Calculated properties

- Cd$_{3}$Te$_{2}$Se (Cmc2$_{1}$): Stillinger-Weber (force field) excess enthalpy over a mechanical mixture of P63mc CdSe and P63mc CdTe 6.618 meV atom⁻¹